TASK gives Ca₂SnSe₂S [Imm2, #44] (biaxially strained by +2.25% in the (001) plane, cell otherwise fixed) a theoretical band gap of 1.98 eV.